* a shorted capacitor of polar (Pca21) Hf0.5Zr0.5O2 (001) between C-ended TiC(111) electrodes, 8 cation planes thick, ordered alloy, rock-salt TiC strained to fit the film, single domain, polarization counted from cubic fluorite, at the interface that the polarization points away from: r2SCAN+rVV10 (remark: not checked against measurements; an electrode reconstructed; an interface reacted) interfacial O–C contact density (O in the film, C in the electrode) 3.8 per nm², minimum distance between O in the film and C in the electrode 1.39 angstrom, average O(film)–C(electrode) contact distance 1.40 angstrom, interfacial O–Ti contact density (O in the film, Ti in the electrode) 16.4 per nm², minimum distance between O in the film and Ti in the electrode 2.01 angstrom, average O(film)–Ti(electrode) contact distance 2.13 angstrom